compound & space group & system & theory & result & experiment \\
\hline
Pb3CdS4 & P4/mmm & - & DFT (LDA) & cell volume per atom 24 Å³/atom & - \\
rutile SnO2 & P42/mnm & -2.25% biaxial strain in the (100) plane & DFT-HSE06 & length of lattice vector c 3.121 Å; density ρ 7.041 g/cm³; avg. NN distance r$_{NN}$ 2.042 Å; min. O–1NN distance 2.042 Å; maximum first-shell bond length around oxygen 2.062 Å; lattice strain perpendicular to the (100) planes 2.856 % & unstrained SnO2 (tetragonal, P42/mnm): a = 4.737, c = 3.185 Å, density = 6950 kg/m³ (293 K) \\